First-principles data

Q: What does PBEsol on HSE06 geometries give for the (S_O + V_O) complex in monoclinic Ga2O3 (charge +1, spin 1/2, on the O site with 3 Ga at a mean 1.91 Å and the O site with 3 Ga at a mean 1.91 Å, about C1 symmetry, nucleus: Ga with 3 O at 1.85 to 1.89 Å, with the most spin) (remark: this charge is never the stable one; the isotropic part lacks core polarization)?
A: The isotropic hf interaction constant a of ⁶⁹Ga is 1905 MHz and the anisotropic part (A∥ − a_iso)/2 of the ⁶⁹Ga hyperfine interaction is 52.3 MHz.

Q: What does r2SCAN on HSE06 geometries give for the point defect Ir_Ga in wurtzite GaN (charge -1, spin 3/2, about C3v symmetry, nucleus: Ga with 4 N at 1.93 to 1.95 Å, 6.38 Å from the atom with the most spin, mean of 6 alike) (remark: the isotropic part lacks core polarization; in a test radical the isotropic part was over 25% off the all-electron value)?
A: The isotropic hf interaction constant a of ⁶⁹Ga is 3.51 MHz and the anisotropic part (A∥ − a_iso)/2 of the ⁶⁹Ga hyperfine interaction is 0.18 MHz.